Computed values

According to r2SCAN with spin-orbit coupling, TlSn2I5 (I4/mcm) has a r²SCAN spin-splitting energy ΔE at the VBM of 0.000 meV, a r2SCAN Rashba coefficient αR at the valence band maximum of 0.00 eV Å, a conduction-band-edge spin splitting calculated with r²SCAN of 0.000 meV, a r2SCAN Rashba coefficient αR at the CBM of 0.00 eV Å and a valley splitting energy at the top of the valence band with the r2SCAN meta-GGA of 0.000 meV.
At the r2SCAN with spin-orbit coupling level, the calcium lead bromide CaPbBr4 (P21/c) shows a r²SCAN spin-splitting energy ΔE at the VBM of 0.000 meV, a r2SCAN Rashba coefficient αR at the valence band maximum of 0.00 eV Å, a conduction-band-edge spin splitting calculated with r²SCAN of 0.000 meV, a r2SCAN Rashba coefficient αR at the CBM of 0.00 eV Å and a valley splitting energy at the top of the valence band with the r2SCAN meta-GGA of 0.000 meV.